Simulation summary

r2SCAN predicts that LuCoH6 (lutetium cobalt hydride) (space group R-3m, no. 166) (+1.5% biaxial strain in the (0001) plane) has an out-of-plane strain normal to (0001) of -0.780 %. HSE06 predicts that Ag3AuTeSe (space group R3, no. 146) (-1.6% biaxial strain in the (0001) plane) has an out-of-plane strain normal to (0001) of 0.762 %.